Computed values

According to HSE06 + spin-orbit coupling, the P-doped a-Ti0.50(Si,Ge)0.50/Si0.5Ge0.5 contact (sample 2, dopant on Ge site 1 in plane 2, with 2 Ge and 2 Si neighbors) has an E_seg (bulk → site) of -0.64 eV and a shift in the Schottky barrier for electrons of -0.089 eV. According to HSE06 + spin-orbit coupling, As in a void on the film side of the a-Ti0.50Si0.50/Si interface (sample 17, site 3, coordinated by 4 Ti and 4 Si) has an E_seg (bulk → site) of -0.39 eV and a shift in the Schottky barrier for electrons of 0.002 eV. According to r2SCAN (VASP, relaxed, k points: 4), B in a void on the film side of the a-Ti0.50Si0.50/Si interface (sample 4, site 2, coordinated by 1 Ti and 2 Si) has an E_seg (bulk → site) of -0.87 eV, a shift in the Schottky barrier for electrons of 0.240 eV and a dopant-induced volume change of 15.5 Å³. At the HSE06 (VASP, unrelaxed, k points: 2) level, As substituting for Si in atomic layer 2 (site 3, coordinated by 1 Ti, 3 Ge and 1 Si) in sample 4 of an amorphous Ti0.33(Si,Ge)0.67 contact on Si0.5Ge0.5 shows an E_seg (bulk → site) of -0.41 eV and a shift in the Schottky barrier for electrons of -0.370 eV. At the HSE06 + spin-orbit coupling level, a-Ni0.50Si0.50/Si interface model 4 with Sn_Si in plane 2 (site 1, 4 Si in the first shell) shows an E_seg (bulk → site) of 0.03 eV and a shift in the Schottky barrier for electrons of -0.039 eV. At the r2SCAN (our DFT code, on VASP's structure) level, a-Ti0.50Si0.50/Si interface model 19 with S_Si in plane 2 (site 1, 4 Si in the first shell) shows an E_seg (bulk → site) of -2.06 eV and a shift in the Schottky barrier for electrons of -0.294 eV. At the HSE06 + spin-orbit coupling level, Se-doped a-Ti0.50(Si,Ge)0.50/Si0.5Ge0.5 contact sample 13 (dopant on Si site 2, plane 4, coordination: 2 Ge + 2 Si) shows an E_seg (bulk → site) of -1.51 eV and a shift in the Schottky barrier for electrons of -0.790 eV. According to HSE06 + spin-orbit coupling, the S-doped a-Ti0.50(Si,Ge)0.50/Si0.5Ge0.5 contact (wide-cell sample 3, dopant on Ge site 8 in plane 5, with 1 Ge and 3 Si neighbors) has an E_seg (bulk → site) of -0.7 eV and a shift in the Schottky barrier for electrons of -0.655 eV. According to HSE06 + spin-orbit coupling, a-Ti0.50Si0.50/Si interface model 2 with Ga_Si in plane 3 (site 1, 4 Si in the first shell) has an E_seg (bulk → site) of -1.31 eV and a shift in the Schottky barrier for electrons of 0.256 eV. At the HSE06 + spin-orbit coupling level, the Sb-doped a-Ti0.50(Si,Ge)0.50/Si0.5Ge0.5 contact (sample 6, dopant on Ge site 3 in plane 4, with 1 Ge and 3 Si neighbors) shows an E_seg (bulk → site) of -0.59 eV and a shift in the Schottky barrier for electrons of -0.707 eV. According to r2SCAN (VASP, unrelaxed, k points: 4), P substituting for Si in atomic layer 2 of the interface between amorphous Ti0.50Si0.50 and Si (site 2, coordinated by 1 Ti and 4 Si, sample 26) has an E_seg (bulk → site) of -0.32 eV and a shift in the Schottky barrier for electrons of -0.141 eV. According to r2SCAN (our DFT code, unrelaxed, k points: 4), a-Ti0.33Si0.67/Si interface model 2 with Al_Si in plane 2 (site 1, 4 Si in the first shell) has an E_seg (bulk → site) of -0.12 eV and a shift in the Schottky barrier for electrons of 0.363 eV. According to HSE06 (our DFT code, unrelaxed, spin orbit: False), a-Ti0.50Si0.50/Si interface model 7 with In_Si in plane 3 (site 1, 4 Si in the first shell) has an E_seg (bulk → site) of -0.92 eV and a shift in the Schottky barrier for electrons of 0.563 eV. At the HSE06 + spin-orbit coupling level, Sb in a void on the film side of the a-Ti0.50Si0.50/Si interface (sample 1, site 1, coordinated by 1 Ti and 8 Si) shows an E_seg (bulk → site) of -0.51 eV and a shift in the Schottky barrier for electrons of 0.008 eV. According to HSE06 + spin-orbit coupling, B replacing Ge on the amorphous side of the Ti0.50(Si,Ge)0.50/Si0.5Ge0.5 contact (site 24 of wide sample 6, 7-fold Ti coordination) has an E_seg (bulk → site) of 0.27 eV and a shift in the Schottky barrier for electrons of -0.074 eV. According to r2SCAN (VASP, unrelaxed, k points: 2), the Ga-doped a-Ti0.50(Si,Ge)0.50/Si0.5Ge0.5 contact (sample 1, dopant on Ge site 4 in plane 4, with 2 Ge and 2 Si neighbors) has an E_seg (bulk → site) of -0.36 eV and a shift in the Schottky barrier for electrons of 0.868 eV. According to HSE06 + spin-orbit coupling, a-Ti0.50Si0.50/Si interface model 14 with Se_Si in plane 2 (site 1, 4 Si in the first shell) has an E_seg (bulk → site) of -1.83 eV and a shift in the Schottky barrier for electrons of -0.05 eV. At the HSE06 + spin-orbit coupling level, a-Co0.50Si0.50/Si interface model 2 with As_Si in plane 4 (site 2, 4 Si in the first shell) shows an E_seg (bulk → site) of -0.76 eV and a shift in the Schottky barrier for electrons of -1.06 eV. At the r2SCAN (VASP, unrelaxed, k points: 2, spin orbit: False) level, Sn substituting for Si in atomic layer 1 of the interface between amorphous Ti0.62Si0.38 and Si (site 1, coordinated by 2 Ti and 5 Si, sample 2) shows an E_seg (bulk → site) of 0.36 eV and a shift in the Schottky barrier for electrons of -0.026 eV. At the HSE06 + spin-orbit coupling level, a-Ti0.50Ge0.50/Ge interface model 1 with Sb_Ge in plane 4 (site 1, 4 Ge in the first shell) shows an E_seg (bulk → site) of -0.44 eV and a shift in the Schottky barrier for electrons of -0.628 eV. According to HSE06 + spin-orbit coupling, Al-doped a-Ti0.62(Si,Ge)0.38/Si0.5Ge0.5 contact sample 2 (dopant on Si site 1, plane 2, coordination: 2 Ge + 2 Si) has an E_seg (bulk → site) of -0.86 eV and a shift in the Schottky barrier for electrons of 0.138 eV. At the r2SCAN (VASP, relaxed) level, a-Mo0.33Si0.67/Si interface model 3 with Sn_Si in plane 4 (site 1, 4 Si in the first shell) shows an E_seg (bulk → site) of 0.26 eV, a shift in the Schottky barrier for electrons of -0.053 eV and a dopant-induced volume change of 6.63 Å³. According to r2SCAN (VASP, relaxed, force limit: 0.01), substitutional B on Ge site 5 (5 Ti and 3 Ge neighbors) in the film of the amorphous Ti0.50Ge0.50/Ge contact (sample 3) has an E_seg (bulk → site) of 0.44 eV, a shift in the Schottky barrier for electrons of 0.015 eV and a dopant-induced volume change of -4.61 Å³. According to r2SCAN (our DFT code, on VASP's structure), B in a void on the film side of the a-Co0.50Si0.50/Si interface (sample 1, site 1, coordinated by 1 Co and 3 Si) has an E_seg (bulk → site) of -0.78 eV and a shift in the Schottky barrier for electrons of 0.03 eV.